DFT results

TASK run on Cu2HgSiSTe3 (Cm) finished: electron effective mass = 0.18 m0
rev-vdW-DF2 run on hexagonal CSnY2 (P63/mmc) finished: density of states within about 0.2 eV of the Fermi energy = 0.381 states/eV per atom
SevenNet-0 (machine-learned potential) run on cubic OSnTi3 (Pm-3m) finished: G_VRH = 37.60 GPa, Young's modulus (Voigt–Reuss–Hill average) = 103.4 GPa, C11 = 174.2 GPa, C12 = 118.8 GPa, C44 = 46.20 GPa, Poisson's ratio from the Hill-averaged bulk and shear moduli = 0.374
HSE06 run on WC-type tungsten mononitride, +4.5% uniaxial strain along [0001], other dimensions held finished: calculated band gap Eg = 0.00 eV